According to DFT (r2SCAN), Mo2WRuCN [C2] has an average distance between W and its 3 nearest neighbours of 2.105 angstrom.